Simulation summary

Compound & Symmetry & Case & Method & Remark & Result & experimental value \\
\hline
Pt3InSb & P-6m2 & - & HSE06 & - & minimum optical phonon frequency ω_min at the Γ point (imaginary modes negative) 42.58 cm-1 & - \\
TaGaF6 & Fm-3m & - & SevenNet-l3i5 (machine-learned potential) & - & minimum optical phonon frequency ω_min at the Γ point (imaginary modes negative) 34.51 cm-1 & - \\
ZrMoN & P4/nmm & - & MACE-MPA-0 (machine-learned potential) & - & minimum optical phonon frequency ω_min at the Γ point (imaginary modes negative) 121.9 cm-1 & - \\
PbLa2SnO6 & R3 & - & HSE06 & - & minimum optical phonon frequency ω_min at the Γ point (imaginary modes negative) 82.80 cm-1 & - \\
LiBaTlSb2 & I-4m2 & - & PET-OMat-S (machine-learned potential) & - & minimum optical phonon frequency ω_min at the Γ point (imaginary modes negative) 46.48 cm-1 & - \\
HfRhCuSi2 & I-4m2 & - & PET-OMat-S (machine-learned potential) & - & minimum optical phonon frequency ω_min at the Γ point (imaginary modes negative) 114.4 cm-1 & - \\
SiSn & P-6m2 & at 3 GPa & r2SCAN & - & minimum optical phonon frequency ω_min at the Γ point (imaginary modes negative) 45.82 cm-1; average κ_L at 300 K 63.38 W/m·K; κ_L (⊥ c, 300 K) 70.93 W/m·K; phonon thermal conductivity along the c-axis at 300 K 48.30 W/m·K; directionally averaged lattice thermal conductivity at 300 K without isotope scattering 74.51 W/m·K & - \\
Sr2LaNbO6 & I4/m & - & r2SCAN+D3(BJ) & - & minimum optical phonon frequency ω_min at the Γ point (imaginary modes negative) -127.6 cm-1; ε_∞ (isotropic average) 4.317; static refractive index n(0) averaged over directions 2.078; birefringence Δn (n_e − n_o) 0.031 & - \\
TbRu2B2 & I4/mmm & uniaxial strain ε = -1.5% along [110] & PBEsol & - & minimum optical phonon frequency ω_min at the Γ point (imaginary modes negative) 101.1 cm-1 & - \\
TeS2 & R-3m & -3% biaxial strain parallel to (0001) & vdW-DF3-opt2 & - & minimum optical phonon frequency ω_min at the Γ point (imaginary modes negative) 126.9 cm-1 & - \\
Ti2WC2 & R3m & - & PBEsol & - & minimum optical phonon frequency ω_min at the Γ point (imaginary modes negative) 133.8 cm-1 & - \\
Pb3SnS4 & R-3m & at 4 GPa & r2SCAN & - & minimum optical phonon frequency ω_min at the Γ point (imaginary modes negative) 42.05 cm-1 & - \\
Nb4Au3 & P6/mmm & on the lattice of Nb4Cu3 & MACE-MPA-0 (machine-learned potential) & - & minimum optical phonon frequency ω_min at the Γ point (imaginary modes negative) -25.16 cm-1 & - \\
MgY2Rh2 & Immm & at 1.5 GPa & MACE-MPA-0 (machine-learned potential) & - & minimum optical phonon frequency ω_min at the Γ point (imaginary modes negative) 94.58 cm-1 & - \\
Au2HgSiS2Se2 & C2 & - & PBEsol & - & minimum optical phonon frequency ω_min at the Γ point (imaginary modes negative) 34.36 cm-1; ε_∞ (isotropic average) 9.974; static refractive index n(0) averaged over directions 3.158 & - \\
Mg2Zn2S3Te & R3m & +0.75% biaxial strain parallel to (0001) & SevenNet-l3i5 (machine-learned potential) & - & minimum optical phonon frequency ω_min at the Γ point (imaginary modes negative) 33.42 cm-1 & - \\
InAu2Sb & Pmmm & - & PBEsol & - & minimum optical phonon frequency ω_min at the Γ point (imaginary modes negative) 22.63 cm-1 & - \\
layered LiNbO2 & - & -2% biaxial strain parallel to (10-10) & PBEsol & - & minimum optical phonon frequency ω_min at the Γ point (imaginary modes negative) 77.63 cm-1; ε_∞ (isotropic average) 8.639; static refractive index n(0) averaged over directions 2.939 & - \\
B5PAsSb3 & R3m & +0.75% biaxial strain in the (10-10) plane & HSE06 & - & minimum optical phonon frequency ω_min at the Γ point (imaginary modes negative) 73.60 cm-1 & - \\
R-Nb2O5 & C2/m & -2% uniaxial strain along [010] & PBEsol & - & minimum optical phonon frequency ω_min at the Γ point (imaginary modes negative) 116.3 cm-1; ε_∞ (isotropic average) 5.210; static refractive index n(0) averaged over directions 2.283 & unstrained Nb2O5 (B, C2/c): refractive index = 2.64 (at 632.8 nm) \\
NaAg2YCl6 & R-3 & - & r2SCAN & - & minimum optical phonon frequency ω_min at the Γ point (imaginary modes negative) 32.60 cm-1; ε_∞ (isotropic average) 3.023; static refractive index n(0) averaged over directions 1.739; birefringence Δn (n_e − n_o) -0.152 & - \\
rock-salt InN & - & uniaxial strain ε = -1.5% along [110] & r2SCAN & - & minimum optical phonon frequency ω_min at the Γ point (imaginary modes negative) 254.1 cm-1 & - \\
B2 RhAl & - & uniaxial strain ε = +1% along [110] & PET-OMat-S (machine-learned potential) & - & minimum optical phonon frequency ω_min at the Γ point (imaginary modes negative) 260.9 cm-1 & - \\
Au3Cu & I4/mmm & +2.4% biaxial strain parallel to (100) & HSE06 & - & minimum optical phonon frequency ω_min at the Γ point (imaginary modes negative) 70.13 cm-1 & - \\
FrInTe2 & P6_3/mmc & - & LDA & - & minimum optical phonon frequency ω_min at the Γ point (imaginary modes negative) 25.71 cm-1 & - \\
K2NbAsO6 & Fm-3m & - & PBEsol & - & minimum optical phonon frequency ω_min at the Γ point (imaginary modes negative) 193.6 cm-1; ε_∞ (isotropic average) 5.345; average κ_L at 300 K 13.46 W/m·K; directionally averaged lattice thermal conductivity at 300 K without isotope scattering 13.56 W/m·K; static refractive index n(0) averaged over directions 2.312; birefringence Δn (n_e − n_o) 0.000 & - \\
FeNi2ZnN & P4/mmm & - & HSE06 & doubtful: the cells may be in different spin or electronic states, so their differences needn't come from the stated change & minimum optical phonon frequency ω_min at the Γ point (imaginary modes negative) 129.2 cm-1 & - \\
Ir4P4Te3S & R3 & ε_biax = +3% in the (0001) plane, all other strains zero & HSE06 & - & minimum optical phonon frequency ω_min at the Γ point (imaginary modes negative) 96.91 cm-1 & - \\
Zn5SSe3Te & R3m & - & SevenNet-l3i5 (machine-learned potential) & - & minimum optical phonon frequency ω_min at the Γ point (imaginary modes negative) 27.55 cm-1 & - \\
HgZnSeS & Cc & uniaxial strain ε = -2.4% along [010] & MACE-MPA-0 (machine-learned potential) & - & minimum optical phonon frequency ω_min at the Γ point (imaginary modes negative) 34.00 cm-1 & - \\
MnZnSn2O6 & R3 & - & PBEsol & - & minimum optical phonon frequency ω_min at the Γ point (imaginary modes negative) 113.5 cm-1 & - \\
Al2BiAsTe4 & P2/m & - & r2SCAN & - & minimum optical phonon frequency ω_min at the Γ point (imaginary modes negative) -100.2 cm-1 & - \\